Calculated properties

rev-vdW-DF2 run on SiO2(101) (α-cristobalite, 4.9 single silanols/nm²), band of the symmetric C-H stretch of CH2 bonded to C and O (3 modes per cell) at the reacting site after the step O-H* + Hf(OEt)4 → O-Hf(OEt)3* + EtOH, cell covering 1.6 square nanometres (remark: such values missed their lab check in r2SCAN+rVV10; the product may have lower forms) finished: mean harmonic wavenumber weighted by IR intensity = 2900 cm-1